Compound, Space group, System, Functional, Remark, Result, experimental value
BaSrSnPbO6, F-43m, -, GGA-PBEsol, -, heat of formation -2.00 eV atom⁻¹, -
IrBr3, C2/m, -, HSE06@PBE, -, theoretical bandgap energy 2.71 eV, -
TaNbAsP, Imm2, "(010) surface, 6.8 Å film", GGA-PBEsol, doubtful: it includes the strain energy of another functional's geometry, surface energy γ 2.68 J/m², -
FeCoB2(010) surface, Amm2, t_film = 8.6 Å, GGA-PBE, -, surface energy γ 3.18 J/m², -
Hf2Pt2S7Se, P1, "neutral S vacancy (site 3 of 7), 24-atom cell, from the pure elements", r2SCAN+rVV10, doubtful: it includes the strain energy of another functional's geometry, E_form 2.02 eV, -
ordered Zn0.75Cd0.25Te, P6_3mc, -, GGA-PBEsol, -, mass density 5.786 g/cm³; average nearest-neighbour interatomic distance 2.651 Å; length of lattice vector a 8.704 Å; cell length c 7.164 Å; mean separation ⟨d⟩ between cadmium and its 4 closest neighbors 2.788 Å; mean separation ⟨d⟩ between zinc and its 4 closest neighbors 2.636 Å, -
ScSbSe2Te, R3m, "neutral Se on the Te site (Se_Te) (next to 3 Sb), 30-atom simulation cell", optB88-vdW, -, DOS within ~0.4 eV of EF 0.177 states/eV per atom, -
Na2PtO2, Immm, "(010) surface, 7.0 Å film", rVV10, -, work function Φ 3.34 eV, -
Ta2Nb2CN3, P3m1, -, r²SCAN, -, length of lattice vector a 2.972 Å; cell length c 11.49 Å, -
ordered W0.5Mo0.5S2, C2/m, "nanosheet, thickness of 2 layers", vdW-DF-cx, -, IP 5.34 eV, -
Hf2CN, C2/m, "neutral C vacancy defect (Vac_C), supercell size: 32 atoms, reference: pure elements", PET-OMAD-S (machine-learned potential), -, E_form 2.18 eV, -
ordered Mg0.25Cd0.5Zn0.25S, Pm, "neutral S self-interstitial (S_i), biaxially strained by -1.2% in (001) (hexagonal {10-10}), supercell of 32 atoms, referenced to the elemental phases", PBE+D3(BJ), doubtful: it includes the strain energy of another functional's geometry, E_form 0.85 eV, -
RhAuPb4(100) surface, I422, t_film = 10.4 Å, GGA-PBE, -, work function Φ 3.64 eV, -
rhombohedral Sb, R-3m, "(0001) surface, 18.4 Å film", GGA-PBEsol, -, average nearest-neighbour interatomic distance 2.926 Å; slab thickness between the outermost nuclei 16.31 Å; minimum distance between any two atoms 2.924 Å, -
Ca3Ag3AsP2, P-62m, -, GGA-PBEsol, -, average volume per atom 19.6 Å^3/atom, -
dhcp Al(0001) surface, P6_3/mmc, t_film = 16.5 Å, GGA-PBEsol, -, work function Φ 4.18 eV, Al (phase not stated): work function = 4.25 eV (vacuum work function)
Mo(110) surface, -, t_film = 8.9 Å, optB86b-vdW, -, DOS within ~0.2 eV of EF 0.980 states/eV per atom, -
CrSBr, Pmmn, "nanosheet, thickness of 2 layers", LDA, -, IP 5.80 eV, -
SnSSe, P3m1, "neutral O in an interstitial position (O_i), supercell size: 24 atoms, reference: pure elements", PBE+D3(BJ), -, E_form -0.65 eV, -
RuCoAl2, P4/mmm, -, LDA (VWN), -, DOS within ~0.2 eV of EF 0.550 states/eV per atom; ⟨vF⟩ 3.974 10⁵ m/s, -
GaAlO3, R-3, -, PBE+D3, -, heat of formation -2.46 eV atom⁻¹, -
alpha-LiFeO2-type LiInO2(001) surface, -, t_film = 4.6 Å, SevenNet-l3i5 (machine-learned potential), -, surface energy γ 0.73 J/m², -
Na4AgCl5, Immm, -, GGA-PBE, -, theoretical bandgap energy 2.67 eV, -
Al2O3, R3m, "(11-20) surface, 6.0 Å film", GGA-PBEsol, -, theoretical bandgap energy 4.02 eV, bulk Al2O3 (phase not stated): band gap = 8.8 eV